formula, space group, functional, result
LN, C2/m, DFT (PBEsol), average distance d_avg from Nb to the 6 nearest atoms 1.985 Å
Nb3WSe4S4, P1, PBE+D3(BJ), average distance d_avg from Nb to the 6 nearest atoms 2.525 Å
NbSbO5, Cc, DFT (PBE), average distance d_avg from Nb to the 6 nearest atoms 2.026 Å
TaNbO5, Pmn21, DFT (PBEsol), average distance d_avg from Nb to the 6 nearest atoms 2.000 Å
Ti2NbSnS8, P-1, PBE+D3(BJ), average distance d_avg from Nb to the 6 nearest atoms 2.463 Å
Ti2NbVO8, Immm, DFT (PBE), average distance d_avg from Nb to the 6 nearest atoms 1.999 Å
Nb2TiVSe8, C2/m, DFT (PBEsol), average distance d_avg from Nb to the 6 nearest atoms 2.560 Å
NbWTi2O8, Immm, DFT (PBEsol), average distance d_avg from Nb to the 6 nearest atoms 2.032 Å
YScNb2O8, P2, DFT (r2SCAN), average distance d_avg from Nb to the 6 nearest atoms 2.015 Å
LuNbO4, P2/c, DFT (PBE), average distance d_avg from Nb to the 6 nearest atoms 2.040 Å
ordered Ta0.25Nb0.75N, C2, DFT (r2SCAN), average distance d_avg from Nb to the 6 nearest atoms 2.236 Å; average distance d_avg from Ta to the 6 nearest atoms 2.226 Å
monoclinic wolframite scandium niobate, -, DFT (PBE), average distance d_avg from Nb to the 6 nearest atoms 2.020 Å
Nb2WVO8, P2/m, DFT-LDA, average distance d_avg from Nb to the 6 nearest atoms 2.026 Å
HfTiNb2O8, C222, DFT (PBE), average distance d_avg from Nb to the 6 nearest atoms 2.029 Å
HfZr4TaNbN7, Cm, DFT (PBE), average distance d_avg from Nb to the 6 nearest atoms 2.280 Å; average distance d_avg from Ta to the 6 nearest atoms 2.233 Å
Ta3NbN4, C2, DFT (PBE), average distance d_avg from Nb to the 6 nearest atoms 2.246 Å; average distance d_avg from Ta to the 6 nearest atoms 2.236 Å
NbWMo2S8, Pmm2, PBE+D3(BJ), average distance d_avg from Nb to the 6 nearest atoms 2.436 Å
Hf2Zr2TaNbN6, C2, DFT (PBEsol), average distance d_avg from Nb to the 6 nearest atoms 2.262 Å; average distance d_avg from Ta to the 6 nearest atoms 2.219 Å
ordered TiTa0.5Nb0.5O4, Immm, DFT (PBEsol), average distance d_avg from Nb to the 6 nearest atoms 2.026 Å
Sc2TaNbO8, Immm, DFT (PBEsol), average distance d_avg from Nb to the 6 nearest atoms 1.994 Å
Ta2NbWO6, Cm, DFT (PBEsol), average distance d_avg from Nb to the 6 nearest atoms 2.147 Å; average distance d_avg from W to the 6 nearest atoms 2.134 Å
ordered Ta0.5Nb0.5N, Pc, DFT (r2SCAN), average distance d_avg from Nb to the 6 nearest atoms 2.234 Å; average distance d_avg from Ta to the 6 nearest atoms 2.231 Å